With r²SCAN+rVV10, we obtain for C12H20O2 in P21 a hole effective mass along the b axis of 5.3 m₀ and a hole mass 3° off the a-axis of 6.7 m₀.